We ran r2SCAN on tetragonal Ag2Sc (space group I4/mmm) and found that its formation enthalpy is -0.3 eV per atom. We ran r²SCAN+U on orthorhombic Mn3Ca4O8 (space group F222) (remark: the magnetic order is undecided) and found that its magnetic moment per atom is 0.2 μ_B/atom. When NiPdF6 (space group R-3) is calculated with HSE06, the theoretical minimum direct band gap is 3.21 eV. When monoclinic CuMn2Ge2O10H4 (space group P21/c) is calculated with r2SCAN, the volume per atom is 9 Å³ per atom.